Calculated properties

hybrid DFT (HSE06) predicts that BaLiP (P-62m, hexagonal) (+2.4% biaxial strain in the (0001) plane) has a computed direct band gap of 1.335 eV.

DFT (r2SCAN) gives ScGdO3 (P3m1) an electron effective mass of 1.03 m0.

DFT (r2SCAN) gives Si (C2/m) (+0.8% biaxial strain in the (001) plane) a computed direct band gap of 0.615 eV. In experiments on unstrained Si (Fd-3m), the smallest direct gap is 3.37 eV (0 K, at Gamma point).

DFT (LDA) gives GaN2Sc (Cm, monoclinic) a min. Sc–1NN distance of 2.026 Å and a distance from Sc to its farthest first-shell neighbor of 2.124 Å.

DFT-PBE predicts that La2LuO6Y (Pm, monoclinic) (-2% uniaxial strain along [001]) has an elastic strain energy of 1.038 meV per atom and a uniaxial normal stress (compression negative) of -1.379 GPa.

DFT-PBEsol predicts that corundum-type In2O3 (R-3c, rhombohedral) (-2% biaxial strain in the (0001) plane) has a length of lattice vector a of 5.397 Å, a c of 14.85 Å, a density of 7.387 g/cm³, an average nearest-neighbour interatomic distance of 2.111 Å, a min. In–1NN distance of 2.111 Å and a distance from In to its farthest first-shell neighbor of 2.240 Å. Measurements on unstrained In2O3 (α, corundum, R-3c) find a = 5.487, c = 14.51 Å and a density of 7.3115 g/cm³.

MEAM (force field) predicts that Fe (Fm-3m) has a Voigt–Reuss–Hill shear modulus of 42.90 GPa, a Young's modulus E in the Hill approximation of 118.8 GPa and a total energy with respect to the body-centered cubic phase of 48.11 meV per atom. In experiments on Fe (Im-3m), the Young's modulus is 210 GPa (welded). In experiments on Fe (α, Im-3m), the shear modulus is 82 GPa (293 K).

PBE+D3 predicts that LiCuS (P63/mmc) (+2% biaxial strain in the (0001) plane) has a computed direct band gap of 0.776 eV.